Calculated properties

DFT (r2SCAN) run on tetragonal YIr2GeSi in No. 129 finished: number of electrons in occupied 4p states per Ge atom = 2.8, germanium 4p band centre (filled states only, Fermi level at zero) = -4.22 eV, number of electrons in occupied 3p states per Si atom = 2.8, silicon 3p band centre (filled states only, Fermi level at zero) = -4.43 eV
DFT (r2SCAN) run on orthorhombic Sr3Mg6Zn5 in No. 59 finished: number of electrons in occupied 3d states per Zn atom = 10, zinc 3d band centre (filled states only, Fermi level at zero) = -7.27 eV
DFT (r2SCAN) run on Ti2Cr4C3As3 in C2/c finished: number of electrons in occupied 3d states per Ti atom = 2.8, titanium 3d band centre (filled states only, Fermi level at zero) = -3.25 eV, number of electrons in occupied 3d states per Cr atom = 5.0, chromium 3d band centre (filled states only, Fermi level at zero) = -2.84 eV, number of electrons in occupied 2p states per C atom = 3.4, carbon 2p band centre (filled states only, Fermi level at zero) = -4.20 eV
DFT (r2SCAN) run on orthorhombic Mg6Pt2Sn in No. 71 finished: number of electrons in occupied 5d states per Pt atom = 9.5, platinum 5d band centre (filled states only, Fermi level at zero) = -3.52 eV, number of electrons in occupied 5s states per Sn atom = 1.7, tin 5s band centre (filled states only, Fermi level at zero) = -7.83 eV, number of electrons in occupied 5p states per Sn atom = 4.0, tin 5p band centre (filled states only, Fermi level at zero) = -3.00 eV